[r²SCAN] CsRbAgF₄ [Cmcm, orthorhombic]: field gradient Vzz (Cs) = -2.19 ×10²¹ V/m², field gradient's asymmetry (Cs) = 0.02, quadrupole coupling size (Cs) = 0.181 MHz, highest NQR line (Cs) = 0.039 MHz, field gradient Vzz (Rb) = -1.22 ×10²¹ V/m², field gradient's asymmetry (Rb) = 0.15
[r2SCAN+rVV10] Rb₃K₃SnI₈ [R3̄m, rhombohedral]: field gradient Vzz (Rb) = -1.54 ×10²¹ V/m², field gradient's asymmetry (Rb) = 0.86, quadrupole coupling size (Rb) = 4.97 MHz, highest NQR line (Rb) = 2.77 MHz, field gradient Vzz (K) = 0.54 ×10²¹ V/m², field gradient's asymmetry (K) = 0.53
[r²SCAN] Sr₂Pd₆ZnSi [C2/m, monoclinic]: field gradient Vzz (Sr) = 0.44 ×10²¹ V/m², field gradient's asymmetry (Sr) = 0.92, quadrupole coupling size (Sr) = 3.26 MHz, highest NQR line (Sr) = 0.504 MHz, field gradient Vzz (Zn) = -9.49 ×10²¹ V/m², field gradient's asymmetry (Zn) = 0.26
[r²SCAN] YbRhAl [Pnma, orthorhombic]: field gradient Vzz (Rh) = -5.67 ×10²¹ V/m², field gradient's asymmetry (Rh) = 0.81, field gradient Vzz (Al) = -1.10 ×10²¹ V/m², field gradient's asymmetry (Al) = 0.19, quadrupole coupling size (Al) = 3.89 MHz, highest NQR line (Al) = 1.16 MHz